DFT results

formula; space group; method; electronic permittivity by r2SCAN
Zn₂N₄; Pna2₁; r2SCAN; 4.38